DFT results

Calculations on CdIn2O6Si (R3) (+4.5% uniaxial strain along [0001]) with PET-OMAD-S (machine-learned potential) yield a mean atomic volume of 11.5 Å3/atom.
With GGA-PBEsol, we obtain for AgCo6Ni (P4/mmm) (at 6 GPa) a calculated electronic band gap of 0.00 eV.
Calculations on ordered CsBa0.5Sr0.5TeF (P4mm) (at 3 GPa) with evGW0@PBEsol yield a calculated electronic band gap of 2.48 eV.
With MACE-MPA-0 (machine-learned potential), we obtain for Co2Mn2Ni5 (C2/m) a min. optical phonon freq. at Γ (imag. as negative) of 148.3 1/cm.
With PET-OMAD-S (machine-learned potential), we obtain for ordered ZrRhSb0.25As0.75 (P-43m) (-0.75% uniaxial strain along [001]) a strain energy of 0.404 meV/atom and an applied uniaxial stress (σ > 0 for tension) of -0.934 GPa.
With r²SCAN, we obtain for CsMnVF6 (P-31m) a spin polarization P close to the Fermi level of 100 % and a maximum local spin moment of 4.299 μB.
Calculations on Ba2OSc2Sn2 (I4/mmm) with LAK (remark: doubtful: it includes the strain energy of another functional's geometry) yield a formation energy of -1.37 eV/atom.
Calculations on CrGa (Fd-3m) (on the lattice of CrAl) with HSE yield a net spin moment of 0.00 μ_B/atom.
With r²SCAN, we obtain for Ta2Si (I4/mmm) a crystallographic density Dx of 13.16 g/cm³, an average nearest-neighbor distance ⟨dNN⟩ of 2.775 Å, an a-axis lattice constant of 3.379 Å, a lattice parameter c of 8.621 Å and a ⟨d⟩ from the Si site to its 14 NNs of 2.965 Å. Experiment gives Ta2Si (tetragonal, I4/mcm) a density of 13.54 g/cm³ (theoretical density).
With GGA-PBEsol, we obtain for CoFeNi2Pt2 (P-6m2) (at 4 GPa) a mean atomic volume of 12.1 Å3/atom.
Calculations on Ba3Ga2Ge2 (Immm) with HSE yield a density of states within about 0.2 eV of the Fermi energy of 0.282 states/eV per atom, a polycrystalline shear modulus in the Voigt-Reuss-Hill approximation of 24.81 GPa, a Hill-averaged Young's modulus of 60.40 GPa, a Voigt-Reuss-Hill Poisson ratio ν_VRH of 0.217, a longitudinal wave velocity of the polycrystalline aggregate of 3.612 km s⁻¹ and a polycrystalline shear wave velocity of 2.171 km s⁻¹.
Calculations on CrO6W (P4/nmm) (at 10 GPa) with r²SCAN yield a mean atomic volume of 12.5 Å3/atom.
Calculations on SbCl5 (P21/c) with rVV10 yield a min. optical phonon freq. at Γ (imag. as negative) of 19.51 1/cm.
Calculations on Al2GaN6Sc3 (Cm) (+0.8% uniaxial strain along [001]) with GGA-PBEsol yield a mean atomic volume of 12.1 Å3/atom.
With GGA-PBEsol, we obtain for AuCsTe (Cmcm) a me* of 0.45 m₀.
With HSEsol, we obtain for BiHfSc (P4/nmm) a density of states within about 0.2 eV of the Fermi energy of 0.582 states/eV per atom.
With LDA, we obtain for Co2CrGe Heusler alloy a net spin moment of 0.97 μ_B/atom.
With LDA, we obtain for CsSrBi (P4/nmm) (at 1 GPa) a mean atomic volume of 43.5 Å3/atom.
With r²SCAN, we obtain for KRbSe2O8F2 (P1) (-1% biaxial strain in the (010) plane) a mean atomic volume of 16.2 Å3/atom.
Calculations on ZrTiPt2Si2 (R3m) with SevenNet-0+D3(BJ) (machine-learned potential) yield a min. optical phonon freq. at Γ (imag. as negative) of 48.04 1/cm.
Calculations on MnNi7 (Im-3m) with HSE (remark: doubtful) yield a mean atomic volume of 11.8 Å3/atom.
Calculations on Al2Ni (C2/m) (+1.5% biaxial strain in the (100) plane, other dimensions held) with PET-MAD-S 1.6 (machine-learned potential) yield a strain energy of 5.128 meV/atom and a mean biaxial stress (tension positive) of 3.927 GPa.
Calculations on BiPTi2 (P63/mmc) with PET-MAD-S 1.6 (machine-learned potential) yield a bulk elastic modulus of 108 GPa.
With revTPSS, we obtain for N3NbTaV (P3m1) (at 12 GPa) a density of states within about 0.2 eV of the Fermi energy of 0.569 states/eV per atom.